Mg3Y3IrCuZn in P3, neutral magnesium-site vacancy, 27-atom simulation cell / DFT (r2SCAN) / mean outward NN displacement Δr around the defect: -0.009 Å / displacement d_max of the most displaced host atom: 0.187 Å
Pb2GeBr6 in P-31m, neutral lead-on-bromine antisite, 27-atom simulation cell / r²SCAN+rVV10 / mean outward NN displacement Δr around the defect: -0.158 Å / displacement d_max of the most displaced host atom: 0.398 Å
RhNi4CuAl6 in Amm2, neutral copper-on-nickel antisite (site 2 of 4), 24-atom simulation cell / DFT (r2SCAN) / mean outward NN displacement Δr around the defect: 0.029 Å / displacement d_max of the most displaced host atom: 0.032 Å
Sr5Ag3 in Fmmm, neutral strontium-site vacancy (4-fold site), 32-atom simulation cell / DFT (r2SCAN) / mean outward NN displacement Δr around the defect: 0.146 Å / displacement d_max of the most displaced host atom: 0.266 Å